hexagonal ScZn2 (P-62m) / DFT (r2SCAN) / imaginary part of the interband dielectric function at 0.5 eV 76 / imaginary part of the interband dielectric function at 0.75 eV 29 / imaginary part of the interband dielectric function at 1 eV 30 / imaginary part of the interband dielectric function at 1.25 eV 30 / imaginary part of the interband dielectric function at 1.5 eV 26 / imaginary part of the interband dielectric function at 2 eV 23
orthorhombic Sc4Bi3Se (Cmmm) / r2SCAN+rVV10 / imaginary part of the interband dielectric function at 3 eV 13 / imaginary part of the interband dielectric function at 5 eV 8.0
tetragonal FeRh4Zn2Ge (P4/mmm) / DFT (r2SCAN) / imaginary part of the interband dielectric function at 0.5 eV 31 / imaginary part of the interband dielectric function at 0.75 eV 25 / imaginary part of the interband dielectric function at 1 eV 24 / imaginary part of the interband dielectric function at 1.25 eV 24 / imaginary part of the interband dielectric function at 1.5 eV 24 / imaginary part of the interband dielectric function at 2 eV 24
LaMgAu2Al2 (P-3m1) / DFT (r2SCAN) / imaginary part of the interband dielectric function at 0.5 eV 40 / imaginary part of the interband dielectric function at 0.75 eV 33 / imaginary part of the interband dielectric function at 1 eV 29 / imaginary part of the interband dielectric function at 1.25 eV 22 / imaginary part of the interband dielectric function at 1.5 eV 22 / imaginary part of the interband dielectric function at 2 eV 13
orthorhombic MgPd2Si2 (Fmmm) / DFT (r2SCAN) / imaginary part of the interband dielectric function at 0.5 eV 34 / imaginary part of the interband dielectric function at 0.75 eV 34 / imaginary part of the interband dielectric function at 1 eV 33 / imaginary part of the interband dielectric function at 1.25 eV 29 / imaginary part of the interband dielectric function at 1.5 eV 26 / imaginary part of the interband dielectric function at 2 eV 24
trigonal Nb3S4 (P-3m1) / r2SCAN+rVV10 / imaginary part of the interband dielectric function at 3 eV 12 / imaginary part of the interband dielectric function at 5 eV 8.1
cubic MnRhIrAl (F-43m) / DFT (r2SCAN) / imaginary part of the interband dielectric function at 3 eV 15 / imaginary part of the interband dielectric function at 5 eV 9.0
orthorhombic SrCaGa2 (Cmcm) / DFT (r2SCAN) / imaginary part of the interband dielectric function at 3 eV 6.5 / imaginary part of the interband dielectric function at 5 eV 4.5
tetragonal YSc2Mg (P4/mmm) / DFT (r2SCAN) / imaginary part of the interband dielectric function at 3 eV 7.7 / imaginary part of the interband dielectric function at 5 eV 4.7
tetragonal BaAl3Si (I4mm) / DFT (r2SCAN) / imaginary part of the interband dielectric function at 0.5 eV 31 / imaginary part of the interband dielectric function at 0.75 eV 32 / imaginary part of the interband dielectric function at 1 eV 26 / imaginary part of the interband dielectric function at 1.25 eV 24 / imaginary part of the interband dielectric function at 1.5 eV 22 / imaginary part of the interband dielectric function at 2 eV 27
hexagonal TbIr3B2 (P6/mmm) / DFT (r2SCAN) / imaginary part of the interband dielectric function at 0.5 eV 50 / imaginary part of the interband dielectric function at 0.75 eV 43 / imaginary part of the interband dielectric function at 1 eV 24 / imaginary part of the interband dielectric function at 1.25 eV 21 / imaginary part of the interband dielectric function at 1.5 eV 20 / imaginary part of the interband dielectric function at 2 eV 19
tetragonal Ca2Rh4Sb3As (P-4m2) / DFT (r2SCAN) / imaginary part of the interband dielectric function at 0.5 eV 67 / imaginary part of the interband dielectric function at 0.75 eV 47 / imaginary part of the interband dielectric function at 1 eV 30 / imaginary part of the interband dielectric function at 1.25 eV 27 / imaginary part of the interband dielectric function at 1.5 eV 21 / imaginary part of the interband dielectric function at 2 eV 9.8
rhombohedral Ba3La3YSe8 (R-3m) / r2SCAN+rVV10 / imaginary part of the interband dielectric function at 3 eV 0.38 / imaginary part of the interband dielectric function at 5 eV 6.1
orthorhombic W2MoAl (Ama2) / DFT (r2SCAN) / imaginary part of the interband dielectric function at 0.5 eV 43 / imaginary part of the interband dielectric function at 0.75 eV 46 / imaginary part of the interband dielectric function at 1 eV 36 / imaginary part of the interband dielectric function at 1.25 eV 39 / imaginary part of the interband dielectric function at 1.5 eV 38 / imaginary part of the interband dielectric function at 2 eV 31
Y3Bi2Sb (P-3m1) / r2SCAN+rVV10 / imaginary part of the interband dielectric function at 3 eV 12 / imaginary part of the interband dielectric function at 5 eV 8.5
YMg3Pd4 (P4/mmm) / DFT (r2SCAN) / imaginary part of the interband dielectric function at 3 eV 7.2 / imaginary part of the interband dielectric function at 5 eV 4.3